- OH-terminated amorphous SiO2 (4.1 OH nm⁻²), (cyclopentadienyl)tris(dimethylamido)hafnium adsorbed on a full inhibitor layer of 2,2,6,6-tetramethyl-3,5-heptanedione (enol) (bound by Hthd + OH* → C11H19O2* + H2O; 1.4 per nm²), less one molecule per cell,, 1.45 nm² cell: transition-state theory on optB88-vdW//r²SCAN+rVV10 (remark: not checked against measurements; one patch of a glass that a learned potential made; the slab has a lower form; with estimated vibrations) Arrhenius parameter E_a of molecular desorption at 250 °C 1.22 eV, decadic logarithm of the molecular desorption rate constant in s⁻¹ at 150 °C 4.5, decadic logarithm of the molecular desorption rate constant in s⁻¹ at 250 °C 7.4, decadic logarithm of the molecular desorption rate constant in s⁻¹ at 350 °C 9.2
- OH-terminated amorphous Al2O3 (7.2 OH nm⁻²), dicarbonyl(methylcyclopentadienyl)(nitrosyl)molybdenum adsorbed on a full inhibitor layer of bis(dimethylamino)dimethylsilane (bound by SiMe2(NMe2)2 + H* → SiC4H12N* + C2H7N; 1.8 per nm²), less one molecule per cell,, 1.11 nm² cell: transition-state theory on r²SCAN+rVV10 (remark: not checked against measurements; one patch of a glass that a learned potential made; the slab has a lower form; with estimated vibrations) Arrhenius parameter E_a of molecular desorption at 250 °C 1.03 eV, log10(ν_des / s⁻¹) for desorption of the intact molecule at 250 °C 19.2, decadic logarithm of the molecular desorption rate constant in s⁻¹ at 150 °C 7.0, decadic logarithm of the molecular desorption rate constant in s⁻¹ at 250 °C 9.3, decadic logarithm of the molecular desorption rate constant in s⁻¹ at 350 °C 10.9